{"formula": "magnesium cadmium selenide (MgCd2Se3)", "sg": "P63mc, hexagonal", "case": "(10-10) slab, 7.5 Å thin film", "xc": "revPBE", "theoretical energy gap [eV]": 1.7}
{"formula": "calcium lanthanum aluminum oxide (CaLaAlO4)", "sg": "I4mm, tetragonal", "case": "(100) slab, 7.4 Å thin film", "xc": "HSE06@PBE", "E_vac − E_CBM [eV]": 1.4}